diamond cubic Si [Fd-3m], As on Si's site next to C on Si's site, charge -1, C3v symmetry, local vibrational mode: the only one, 2-fold degenerate / r²SCAN / ¹²C→¹³C isotope shift of the harmonic frequency for the defect's C atom -24.7 1/cm